compound  system  method  remark  length of the jump through the saddle point [Å]  maximum net displacement of a glass atom in the jump over the barrier [Å]  diffusion barrier of that individual hop from its less stable site, with coarser settings [eV]  barrier height of that single hop above the lower of its two minima, at coarser numerical settings [eV]
a-SiO₂  one HF molecule, at the migration bottleneck of one glass model, inside a ring with 10 Si and 10 O members, centred 2.52 Å from the nearest atom before gas insertion, tightest contact 2.42 Å from guest H to host O  r²SCAN+rVV10  a learned potential made the glass; a lower path may be missing  1.9  0.1  0.11  0.18